First-principles data

Task: estimate the r2SCAN result for Al13Ru4 [C2/m, no. 12].
Answer: C46 -11.9 GPa

Q: What does r²SCAN+U give for PuAc2Cs2O6 [C2/m, no. 12]?
A: The EFG Vzz (Cs) is -15.3 ×10²¹ V/m², the η of the EFG at Cs is 0.04, the magnitude of the Cs quadrupole coupling constant is 1.27 MHz, the highest NQR transition frequency for Cs is 0.272 MHz, the EFG Vzz (Ac) is 56.7 ×10²¹ V/m² and the η of the EFG at Ac is 0.20.

Q: What does r²SCAN+rVV10 give for Sr3Y3ScTe8 [R-3m]?
A: The DOS at EF with SOC is 0.35 per eV per atom.

Task: estimate the r2SCAN result for Cu3KS2 [C2/m, no. 12].
Answer: bulk-to-shear modulus ratio 2.32, speed of sound (longitudinal) 4.15 km/s, shear sound velocity 2.17 km/s, vm 2.43 km/s, θD 277 K and minimum lattice thermal conductivity 0.69 W/mK